formula	space group	system	experimental value	method	remark	result
rhombohedral ferric oxide	#167	-	ordered moment 4.9 μB (α, for Fe)	HISS	-	maximum local spin moment 0.945 μ_B
MnGe4Se5	I4	(110) surface, 12.3 Å film	-	HSE06	-	maximum local spin moment 4.472 μ_B
rhombohedral barium orthovanadate	#166	Zr_{Ba} (6-fold site), dopant: Zr, 16.7%	-	r2SCAN+D3(BJ)-ATM	doubtful: the cells may differ in a second way, such as a distortion that only some of them made, so their differences needn't come from the stated change	maximum local spin moment 1.495 μ_B
monoclinic Ni3Pt4Hf	#12	-	-	PBEsol	-	maximum local spin moment 0.413 μ_B
Cs4RhO4	C2/m	-	-	SCAN	-	maximum local spin moment 1.618 μ_B; median optical transition energy 6.154 eV
orthorhombic AlFeMgO4	#74	-	-	r2SCAN	-	maximum local spin moment 4.059 μ_B
orthorhombic Cr2Se2ClI	#25	2D sheet, 1-layer	-	HSE06	-	maximum local spin moment 3.138 μ_B
MoInO4	Cmmm	(010) surface, 6.8 Å film	-	GAM	-	maximum local spin moment 0.989 μ_B
monoclinic Cu2LaF6(110) surface	#12	film 7.4 angstroms in thickness	-	r2SCAN	-	maximum local spin moment 0.476 μ_B
Cs2NpBr6	Fm-3m	(111) surface, 12.7 Å film	-	PBEsol+SOC	-	maximum local spin moment 2.784 μ_B; maximum absolute local orbital moment 3.282 μ_B
thortveitite-type manganese pyroarsenate(110) surface	-	film 10.4 angstroms in thickness	-	r2SCAN	not the ground state; doubtful: the result may have an error that comes from the set-up or the analysis	maximum local spin moment 4.419 μ_B
tetragonal In6P2As3Sb	#115	neutral In_{As} (site 2 of 2), 24-atom simulation cell	-	LDA	-	maximum local spin moment 0.000 μ_B